1. bare TiN(100) surface, tricarbonyl(trimethylenemethane)ruthenium adsorbed on a full inhibitor layer of 1-octanethiol (bound by OctSH → C8H17S* + ½ H2; 5.6 per nm²), 1.78 nm² cell, gas at 10 Pa: transition-state theory on rev-vdW-DF2//r²SCAN+rVV10 (remark: not checked against measurements; with estimated vibrations) log10 θeq of the intact molecule at 250 °C, neglecting reactions -12.1
2. amorphous HfO₂ film surface with an areal OH density of 6.7/nm², (cyclopentadienyl)trimethoxohafnium adsorbed on a full inhibitor layer of butanethiol (bound by BuSH + OH* → C4H9S* + H2O; 3.3 per nm²), less one molecule per cell,, 1.19 nm² cell, gas at 10 Pa: transition-state theory on HSE06-D3(BJ)//r²SCAN+rVV10 (remark: not checked against measurements; one patch of a glass that a learned potential made; with estimated vibrations) log10 θeq of the intact molecule at 250 °C, neglecting reactions -3.1
3. amorphous SiO₂ film surface with an areal OH density of 4.1/nm², H2 adsorbed on a full inhibitor layer of octylphosphonic acid (bound by OctPO3H2 + OH* → PC8H18O3* + H2O; 4.1 per nm²), 1.45 nm² cell, gas at 10 Pa: transition-state theory on ωB97M-V//r²SCAN+rVV10 (remark: r2SCAN+rVV10 missed its lab check on layers' densities and losses; one patch of a glass that a learned potential made; the reference surface relaxed to a lower form; the slab has a lower form) log10 θeq of the intact molecule at 250 °C, neglecting reactions -8.3
4. Ru(0001) (clean surface), tetrakis(dimethylamido)hafnium adsorbed on a full inhibitor layer of 1-octanethiol (bound by OctSH → C8H17S* + ½ H2; 5.7 per nm²), less one molecule per cell,, 1.57 nm² cell, gas at 10 Pa: transition-state theory on optB88-vdW//r²SCAN+rVV10 (remark: not checked against measurements; the reference layer relaxed to a lower form; with estimated vibrations) log10 θeq of the intact molecule at 250 °C, neglecting reactions -8.0
5. bare W(110), MoOF4 adsorbed on a full inhibitor layer of aniline (bound by aniline → C6H6N* + ½ H2; 2.7 per nm²), 1.48 nm² cell, gas at 10 Pa: transition-state theory on rev-vdW-DF2//r²SCAN+rVV10 (remark: not checked against measurements; the inhibitors move aside, over an unknown barrier; with estimated vibrations) log10 θeq of the intact molecule at 400 °C, neglecting reactions 0.0
6. bare Cu(111), HfCl4 adsorbed on a full inhibitor layer of phenol (bound by phenol → C6H5O* + ½ H2; 4.7 per nm²), less one molecule per cell,, 1.48 nm² cell, gas at 10 Pa: transition-state theory on r²SCAN+rVV10 (remark: not checked against measurements; the inhibitors move aside, over an unknown barrier; with estimated vibrations) log10 θeq of the intact molecule at 250 °C, neglecting reactions -4.0